First-principles data

formula, space group, system, functional, remark, substitution energy E_sub [eV]
A15 IrV3, -, "Mg replacing vanadium, substitution level 1/24", GGA-PBEsol, -, 1.50
Ag4MgY3, "P4/mmm, tetragonal", "In replacing Ag, substitution level 1/16", MS-PBEl, doubtful: it includes the strain energy of another functional's geometry, -0.42
Cd4Hg2S3Se3, "Pmm2, orthorhombic", "I replacing Se (site 1 of 3), substitution level 1/6", PET-MAD-S 1.6 (machine-learned potential), -, 0.50
Cu8MgY3, "Cm, monoclinic", "Pd replacing Cu (site 3 of 4), substitution level 1/24", r2SCAN+SOC, doubtful: it includes the strain energy of another functional's geometry, -1.11
Nb2PtSi2, "P4/mbm, tetragonal", "Au replacing Pt, substitution level 1/6", MACE-MPA-0 (machine-learned potential), -, 1.45
AsIn6P5, "P-4m2, tetragonal", "C replacing P (site 2 of 3), substitution level 1/10", r²SCAN, -, 3.55
SnTi3, "Pm-3m, cubic", "Lu replacing Ti, substitution level 1/24", BEEF-vdW, doubtful: it includes the strain energy of another functional's geometry, 0.41
Rh4SbZn3, "I4/mmm, tetragonal", "Cd replacing Sb, substitution level 1/4", r²SCAN, -, 0.88
BaMgAgGe2, I-4m2, "In substituting for Ge, 1 in 18", GGA-PBEsol, -, 0.43
Zr3GeO8, I-42m, "As substituting for Ge, 1 in 4", r2SCAN+rVV10, -, 3.40
MnS4Sc2, "C2/m, monoclinic", "Cl replacing S (4-fold site), substitution level 1/16", LDA, doubtful: it includes the strain energy of another functional's geometry, -0.46
Ni4AuAl3, P4/mmm, "Pb substituting for Al (site 1 of 3), 1 in 12", GGA-PBEsol, -, 3.10
Au3CuMg4, "R-3m, rhombohedral", "Pd replacing Au (14-fold site), substitution level 1/12", GGA-PBEsol, -, -0.22
CsF4Fe, "P4/nmm, tetragonal", "Ba replacing Cs (site 2 of 2), substitution level 1/4", GGA-PBEsol, not the ground state; doubtful: two programs disagree under PBEsol, -3.41
Fe3Ni7Pt2, "P4/mmm, tetragonal", "Mn replacing Ni (next to 4 Fe and 8 Ni), substitution level 1/28", r2SCAN+rVV10, doubtful: it includes the strain energy of another functional's geometry, -0.11
RbTlI2, R3m, "Cd substituting for Tl, 1 in 7", LDA, doubtful: it includes the strain energy of another functional's geometry, 1.55
HgInAsSe, R3m, "Ti substituting for In, 1 in 7", vdW-DF2, doubtful, -0.59
PtSi3Y2, "P6/mmm, hexagonal", "Zr replacing Y (next to 12 Si), substitution level 1/8", PET-MAD-S 1.6 (machine-learned potential), -, 0.70
AsBGaP, "R3m, rhombohedral", "Sn replacing Ga, (0001) biaxial strain ε_∥ = -1.2% (ordered-cell indexing), 1 of 7 sublattice sites", PET-MAD-S 1.6 (machine-learned potential), -, 1.49
Cu2ZnSiS4, Pmn21, "W substituting for Si, 1 in 4", MACE-MPA-0 (machine-learned potential), -, 1.79
Mg2Hf2Pt3, R3m, "Ag substituting for Mg (13-fold site), 1 in 8", r2SCAN+SOC, doubtful: it includes the strain energy of another functional's geometry, 1.28
La2NTe, "Cccm, orthorhombic", "Br replacing Te, substitution level 1/8", LDA, doubtful: it includes the strain energy of another functional's geometry, -0.55
Al4Cu4Ta3W, "Cm, monoclinic", "Hf replacing Ta (next to 7 Al, 5 Cu, 1 Ta and 3 W), substitution level 1/9", r²SCAN, -, -0.17
Ag2O4SiZn, "Pc, monoclinic", "Se replacing Zn, substitution level 1/4", r2SCAN+SOC, doubtful: it includes the strain energy of another functional's geometry, 4.19